First-principles data

formula, symmetry, system, method, result
Hf4GaSi, "P4/mcc, No. 124", -, r2SCAN, formation energy from the elements -0.63 eV atom⁻¹
Fe13Ge2 (312), "C2/m, No. 12", -, r2SCAN, surface energy σ 2.17 J/m^2
GaCr4S8, "F-43m, No. 216", -, r2SCAN, calculated density 3.68 g/cm^3; ΔE vs. competing phases 13 meV per atom; E_coh 4.06 eV atom⁻¹; N(EF) 0.72 per eV per atom
SrCo2Ge2, I4/mmm, start: r²SCAN, G₀W₀@r2SCAN, hot-electron lifetime at 2 eV (G0W0) 4.7 fs; λ_IMFP of electrons at an energy of 2 eV (G0W0) 3.0 nm; quasihole lifetime at 2 eV from one-shot GW 3.9 fs; G0W0 hole inelastic mean free path at 2 eV 0.6 nm; λ_IMFP of electrons at an energy of 5 eV (G0W0) 1.4 nm